Q: What does r2SCAN+rVV10 give for Ni in an interstitial position (Ni_i) in In3AlAs4 (P-43m) (an ordered alloy) (remark: a lower state may be missing)?
A: The unpaired electron count at charge +1 is 1, the unpaired electron count at charge 0 is 0.0 and the Ni local moment for q = +1 (PAW sphere) is 0.66 μ_B.